First-principles data

[r²SCAN] HfZr2Pt4Sb4 [I-42m]: shear modulus = 53.2 GPa, elastic modulus (E) = 140 GPa, Poisson's ratio = 0.31, D_calc = 10.6 g/cm^3, hydrostatic bulk modulus = 125 GPa, universal anisotropy index (5G_V/GR + KV/KR − 6) = 0.15
[r²SCAN+U] CsO₈P₂W [C2/m]: largest sphere-integrated spin magnetisation = 0.47 μ_B
[r²SCAN] calcium copper oxide (CaCu₃O₄) [Cmmm]: B/G = 2.34, longitudinal elastic wave velocity (vl) = 5.85 km/s, speed of sound (transverse waves) = 3.05 km/s, mean sound velocity vm = 3.42 km/s, Debye temperature (ΘD) = 444 K, minimum lattice thermal conductivity = 1.3 W/(m K)
[r²SCAN] intermetallic Ba₃Rh₄In₂ [C2/m]: Re εr at 633 nm wavelength = 0.16, optical dielectric constant (imaginary part, 633 nm) = 15